{"compound": "Zn₂Ca₂SiGe(11-20) surface", "space_group": "P-6m2, No. 187", "system": "8.4 Å slab", "method": "DFT (r2SCAN)", "electron affinity [eV]": 3.27}
{"compound": "Ag₂CaBa₂S₄(010) surface", "space_group": "C2/m, No. 12", "system": "4.0 Å slab", "method": "DFT (PBEsol)", "electron affinity [eV]": 1.95}
{"compound": "ZrS₂Br₂", "system": "point defect Cl_Br in a sheet, 3.57% Cl substitution", "method": "DFT (PBEsol)", "remark": "doubtful: the result may have an error that comes from the set-up or the analysis", "electron affinity [eV]": 4.58}
{"compound": "TlKCl₄(101) surface", "space_group": "I4₁/a, No. 88", "system": "12.6 Å slab", "method": "HLE17", "electron affinity [eV]": 5.82}